First-principles data

crystal, symmetry, theory, resistivity at 300 K [μΩ cm]
Mg1 N5 Ti4, #71, DFT (PBEsol), 27.0